First-principles data

C11b niobium disilicide (I4/mmm), neutral Nb monovacancy (VNb), 27-atom cell, Si-rich growth conditions | PET-OMat-S (machine-learned potential) | ΔEf 3.03 eV
Ti3HfCN3 (R3m), neutral Ti-on-Hf antisite, 32-atom cell, from the pure elements | r2SCAN | ΔEf -0.13 eV
AlGaIrRu(1 1 0) surface (P4mm), 6.3 Å thick film | PBEsol | WF 4.92 eV
Cd2BaP2 (P-3m1), neutral P monovacancy (VP), 30 atoms per supercell | PBE | mean radial shift ⟨Δr⟩ of the defect's first neighbours (negative if inward) -0.132 angstrom | max. displacement of host atoms 0.272 angstrom
Pb5Se4Te (R-3m) | PET-OMat-S (machine-learned potential) | Hill-averaged shear modulus GH 21.76 GPa | Hill-averaged Young's modulus 55.92 GPa | elastic constant C11 71.36 GPa | elastic constant C12 24.70 GPa | elastic constant C13 34.69 GPa | elastic constant C33 59.19 GPa
Si4C3Sn (Pm) | GFN1-xTB (tight binding) | volume per atom 13.7 Å³/atom
AlIn5N6 (P3m1), neutral N monovacancy (VN) (site 4 of 6), 36 atoms per supercell | PBE | max. displacement of host atoms 0.192 angstrom
PtCo2Fe3(1 1 0) surface (P4/mmm), 7.8 Å thick film | r2SCAN | WF 4.88 eV
orthorhombic zinc germanium nitride | HSE06@PBE | calculated Eg (direct) 2.933 eV; vs expt.: band gap 3.4 eV (vapor-liquid-solid grown, photoluminescence)
CoFe (Cmmm), (100) surface, 4.2 Å film | PBE (remark: doubtful: it includes the strain energy of another functional's geometry) | surface formation energy 2.87 J m-2
alpha-arsenic(III) telluride, isolated sheet, 1-layer-thick film | PBE+D3(BJ) | conduction band minimum below the vacuum level 4.03 eV
Ga2SeS, isolated sheet | PBE (remark: doubtful) | conduction band minimum below the vacuum level 4.16 eV